{"formula": "fluorinated m-HfO₂(001) with 7.6 bridging F/nm²", "case": "surface Hf atom (bonded to 4 O and 2 F, and to O of the adsorbate; 1.0 Å below the adsorbate-free surface's top heavy atom) beside intact adsorbed EtOH, adsorbed at a surface density of 0.95 × 10¹⁴ per cm²", "xc": "PBEsol ΔSCF on r2SCAN+rVV10 geometries", "remark": "its lab check passed, but had no case like this; one of several forms of this termination; the surface is metastable, as it has a lower form; less sure for a transition metal in a compound", "binding energy offset of the hafnium 4f7/2 photoemission peak from the substrate's own peak [eV]": 0.12}